r²SCAN+rVV10 gives triclinic C13H13AgN6O4 (P-1) a mean Bader charge on silver atoms of 0.65 e, a mean Bader charge on carbon atoms of 0.42 e, a mean Bader charge on oxygen atoms of -0.62 e, a mean Bader charge on nitrogen atoms of -0.84 e and a mean Bader charge on hydrogen atoms of 0.11 e. r2SCAN predicts that orthorhombic BaInGa2 (Pnma) has a mean Bader charge on barium atoms of 1.22 e, a mean Bader charge on indium atoms of -0.14 e and a mean Bader charge on gallium atoms of -0.54 e. r2SCAN predicts that tetragonal Ti2CrNiIr2Al2 (P-4m2) has a mean Bader charge on titanium atoms of 1.44 e, a mean Bader charge on chromium atoms of 0.15 e, a mean Bader charge on nickel atoms of -0.66 e, a mean Bader charge on iridium atoms of -3.05 e and a mean Bader charge on aluminum atoms of 1.87 e. r2SCAN gives rutile-type osmium(IV) oxide a mean Bader charge on osmium atoms of 2.01 e and a mean Bader charge on oxygen atoms of -1.00 e.